Simulation summary

At the r2SCAN with HSE06 band edges level, the TaSi2/α-Ga2O3(0001) contact (remark: this method failed its lab check) shows an electron barrier height of 1.35 eV and a hole barrier height of 3.27 eV.
At the r2SCAN+rVV10 with HSE06 band edges level, P6/mmm MgB2(10-11) on P42/mnm MgF2(100) (remark: this method failed a lab check: a barrier's change between two metals on one substrate) shows an electron barrier height of 2.26 eV and a hole barrier height of 7.37 eV.
According to r2SCAN, interfacial In occupying an Ge-or-Si site in the NiSi0.5Ge0.5(10-1)/Si0.5Ge0.5(111) contact (1.88×10¹⁴ cm⁻²) (remark: an idealized interface; this method failed its lab check) has an E_seg (relative to bulk Si0.5Ge0.5) of -1.30 eV, an E_seg (relative to bulk NiSi0.5Ge0.5) of -0.65 eV, a site-energy difference ΔE (NiSi0.5Ge0.5 interior − Si0.5Ge0.5 interior) of -0.65 eV and an electron barrier change due to interface doping, ΦBn(doped) − ΦBn(clean) of 0.10 eV.
At the r2SCAN level, crystalline NbOs on amorphous HfO2 with 7 O/nm² between them (remark: a learned potential made the glass; this method failed its lab check) shows an effective work function of the metal on the dielectric of 4.406 eV.
According to r2SCAN+rVV10, cubic NdZn(100) on a rhombohedral CuCrO2(1-102) substrate (remark: this method failed a lab check: work of separation) has an ideal work of separation (W_sep) of 1.63 J/m².
According to r2SCAN, the In0.5Al0.5As/In0.5Ga0.5As(001) heterojunction with an interfacial Sb_As defect (1.44×10¹⁴ cm⁻²) has an E_seg (relative to bulk In0.5Ga0.5As) of 0.00 eV, an E_seg (relative to bulk In0.5Al0.5As) of -0.14 eV, a site-energy difference ΔE (In0.5Al0.5As interior − In0.5Ga0.5As interior) of 0.14 eV and a shift of the VBO and CBO (In0.5Al0.5As − In0.5Ga0.5As) of 0.00 eV.
At the r2SCAN+rVV10 level, Fd-3m Bi2Ir2O7(100) on Pbca HfO2(010) (remark: this method failed a lab check: work of separation) shows an ideal work of separation (W_sep) of 1.46 J/m².
According to r2SCAN, the PdSn/diamond(111) contact has a specific interfacial energy of 4.14 J/m².
At the HSE06 level, interfacial tellurium impurity on silicon lattice sites, TiN(001) on Si(001) (1.35×10¹⁴ cm⁻²) (remark: a coarse k-mesh; a lone dopant may differ; an idealized interface; the same calculation in r2SCAN failed its lab check) shows an electron barrier change due to interface doping, ΦBn(doped) − ΦBn(clean) of 0.03 eV.
According to r2SCAN+rVV10, orthorhombic Ba3P4(110) on a cubic MgO(100) substrate has an ideal work of separation (W_sep) of 0.45 J/m², a shortest nearest-neighbour distance across the interface of 2.73 Å and an interface dipole Δ of 0.10 eV.
At the r2SCAN with HSE06 band edges level, crystalline W3MoN4 on amorphous HfO2, interfacial oxygen 7 nm⁻² (remark: a learned potential made the glass; doubtful) shows a hole barrier height of 2.825 eV.
At the r2SCAN+rVV10 with HSE06 band edges level, cubic CdS(110) contacted by tetragonal CuAl2(110) (remark: this method failed a lab check: a barrier's change between two metals on one substrate) shows an electron barrier height of 0.42 eV and a hole barrier height of 1.69 eV.
According to r2SCAN+rVV10 with HSE06 band edges, 1L-GeI2/1L-HfS3 (remark: this method failed a lab check: barrier for holes) has a valence band offset ΔEv (positive if lower in GeI2) of -0.307 eV.
According to r2SCAN+rVV10, hexagonal K3Sb(0001) on a hexagonal MoSe2(0001) substrate has an ideal work of separation (W_sep) of 0.40 J/m², a shortest nearest-neighbour distance across the interface of 3.33 Å and an interface dipole Δ of -2.14 eV.
According to r2SCAN, interfacial Hf_Ni in NiSi(100)/Si(111) (1.3×10¹⁴ cm⁻²) (remark: another sort of site lies lower; an idealized interface; this method failed its lab check) has an n-type Schottky barrier height of 0.36 eV and a Schottky barrier height to p-type material, φBp of 0.41 eV.
At the r2SCAN level, amorphous Zr0.7Ta0.3O2.15 in contact with 4H-SiC (remark: a learned potential made the glass) shows an insulator mass density ρ of 5.855 g cm⁻³ and a high-frequency dielectric constant of the insulator of 4.236.